Computed values

formula & system & method & remark & result \\
\hline
supported Sb_6 cluster on bare ZrN(100) & lowest heaped or upright form & r2SCAN+rVV10 & the program warned about an electronic state & shortest intracluster Sb–Sb distance 2.81 angstrom; nearest-neighbour distance to surface N 2.81 angstrom; net atomic charge summed over the cluster, Bader method -2.32 e; m$_{s}$ of the cluster (Hirshfeld, net) 0.0 μB; E$_{adh}$, frozen free-cluster reference (positive = bound) 9.14 eV \\
supported Sb_2 cluster on bare RuO$_{2}$(110) & lowest heaped or upright form & PBEsol & the slab's magnetism may be an artefact & shortest intracluster Sb–Sb distance 2.57 angstrom; nearest-neighbour distance to surface O 2.09 angstrom; net atomic charge summed over the cluster, Bader method 0.65 e; m$_{s}$ of the cluster (Hirshfeld, net) 0.6 μB; E$_{adh}$, frozen free-cluster reference (positive = bound) 1.27 eV \\